Calculated properties

Task: estimate the HSE06 on r2SCAN geometries result for an In atom (neighbours O at 2.10, 2.11, 2.12, 2.19 and 2.43 Å; nearest metal Ga at 3.33 Å; 2.53 Å from the defect) at an O vacancy (charge +1; the missing O was bonded to 3 In and 1 Ga; nearest metals In at 2.1 Å, In at 2.3 Å, Ga at 2.3 Å, In at 2.5 Å and Ga at 3.4 Å) in InGaZnO$_4$ in the amorphous state (remark: a learned potential made the glass; it may ionize in a larger cell; this form is never the stable one in HSE06).
Answer: s-orbital spin population in the atom's PAW sphere 0.027 electrons, p-orbital spin population in the atom's PAW sphere 0.001 electrons and on-site d spin population (PAW sphere) 0.000 electrons